First-principles data

Task: estimate the PET-MAD-S 1.6 (machine-learned potential) result for La4N3HF2 [Pm] (remark: doubtful: the cell and its end members may not have kept one structure).
Answer: alloy formation enthalpy from the P2/m parent compounds La4N3F3 and La4N3H3 6.316 meV/atom